Calculated properties

SevenNet-0 (machine-learned potential) predicts that Ga₃Zn₄CuY₂ [P4̄m2] has an average volume per atom of 18.0 Å^3/atom.

GGA-PBEsol predicts that BiPd₉Fe₂ [I4/mmm] (under an applied pressure of 5 GPa) (remark: not the ground state) has an average volume per atom of 14.6 Å^3/atom.